First-principles data

ReZr [Pm-3m, No. 221] by r2SCAN+rVV10 => mean absorption of a small sphere in water from 700 to 1350 nm 5.6 μm² per μm³, mean absorption of a small sphere in water from 400 to 700 nm 13.4 μm² per μm³
Na2WO4 [Fd-3m] by DD-r2SCANH with spin-orbit coupling => excess of the least direct gap over the band gap by DD-r2SCANH 0.00 eV
TlNi2S2 [I4/mmm] by r²SCAN => net magnetic moment 0.00 μB/atom
NbCuBr<sub>3</sub>Cl<sub>3</sub> [R3, No. 146] by r2SCAN+D4 => density 3.77 g/cm³, energy above competing phases 22 meV/atom